[r²SCAN] As1 F6 Li1 Tl2 (Fm-3m): atomic volume = 15 Å^3/atom